Al2CrO6 (P4_2/mnm), no spin
functional: r2SCAN
ρ: 4.15 g/cm³
cohesive energy: 5.50 eV/atom
electronic DOS g(EF): 0.10 per eV per atom

BC2Si (F-43m)
functional: r2SCAN
magnetization M: 0.00 μB/atom